r2SCAN+rVV10 gives NaPuI4 (space group C2/m) a shortest Pu–I distance of 3.05 Å and a shortest Na–I distance of 3.17 Å.
r²SCAN gives Fr4Be3O5 (space group C2/c) a number of 2p electrons per oxygen atom in filled states of 5.2 and an occupied O 2p band center relative to the valence band maximum of -1.43 eV.
r2SCAN+U predicts that ferric antimonate (space group I-4m2) has a bulk-to-shear modulus ratio of 2.47, a longitudinal elastic wave velocity (vl) of 6.88 km s⁻¹, a shear wave velocity of 3.52 km s⁻¹, a mean sound speed of 3.95 km s⁻¹, a Debye characteristic temperature of 508 K and a minimum lattice thermal conductivity of 1.4 W/(m·K).
r²SCAN predicts that Ca2Ni2In (space group C2/c) has an unscreened intraband plasma energy of 2.84 eV, a minimum principal-axis bare plasma energy ħω_p,min of 2.38 eV, a lowest plasmon energy of 11.45 eV, a plasmonic FOM (−Re ε/Im ε) at 633 nm of 0.46, a solar absorptance of an opaque sample of 38 % and a light transmittance τv of a 10 nm layer of 31 %.